AuSn3 [I4/mmm]; PBEsol (remark: doubtful); average Fermi velocity 10.13 10⁵ m/s
Pt3PdSi4 [Pm, monoclinic]; PET-OMAD-S (machine-learned potential); minimum optical phonon frequency ω_min at the Γ point (imaginary modes negative) 34.37 1/cm
VMo3STe7 [P3m1, trigonal]; PBE; total magnetic moment per atom 0.08 Bohr magnetons per atom
AsTaO4 [Cmmm, orthorhombic]; PBE; mean atomic volume 12.4 Å³/atom
Nb8Co3Zn [C222, orthorhombic]; PBE; formation energy per atom -0.09 eV per atom
W2MoN3 [Imm2, orthorhombic], ε_biax = -1.2% in the (001) plane; SevenNet-0 (machine-learned potential); E_strained − E_unstrained 4.974 meV per atom; ⟨σ_∥⟩ (tension positive) -6.422 GPa
AgCuCl2 [P3m1, trigonal], 6 GPa; PET-OMAD-S (machine-learned potential) (remark: without LO-TO splitting); highest optical phonon frequency at Γ 350 1/cm
NaFeVF6 [P321, trigonal]; PBE+U; formation energy per atom -2.96 eV per atom
ZnSiN2 [P3m1], +1.5% biaxial strain in the (0001) plane; MACE-MPA-0 (machine-learned potential) (remark: without LO-TO splitting); highest optical phonon frequency at Γ 946 1/cm
Mn2NiO3 [P-3m1, trigonal]; PBEsol; electronic density of states near the Fermi level (within about 0.2 eV) 1.040 states/eV per atom; DOS spin polarization near E_F -31.12 %; largest local magnetic moment (spin contribution) 4.112 Bohr magnetons
LaY3O6 [R3, rhombohedral], ε_biax = -1.2% in the (0001) plane; PBEsol; electron band mass 0.54 m_0
CuZn2ScSe4 [I-42m, tetragonal]; PBE; electron band mass 0.29 m_0
Ba2ZrSnO6 [P4/mmm, tetragonal]; SevenNet-l3i5+D3(BJ) (machine-learned potential); compression modulus 151 GPa
Zn2SeTe [P-4m2, tetragonal]; rev-vdW-DF2; calculated bandgap energy 0.69 eV; vs expt.: ZnSe0.5Te0.5 (alloy, F-43m): band gap = 2.3 eV
Al2PAs [P3m1, trigonal], -2% uniaxial strain parallel to [0001]; GFN1-xTB (tight binding); E_strained − E_unstrained 3.342 meV per atom; stress along the uniaxial loading direction (positive for tension) -2.491 GPa
barium dichloride [Fm-3m, cubic], at the lattice parameters of SrCl2; SevenNet-0 (machine-learned potential); modulus of rigidity (Hill average) 12.75 GPa; VRH Young's modulus 35.69 GPa; elastic stiffness coefficient c11 81.49 GPa; elastic stiffness coefficient c12 48.24 GPa; elastic stiffness coefficient c44 10.66 GPa; polycrystalline Poisson's ratio ν (Hill average) 0.400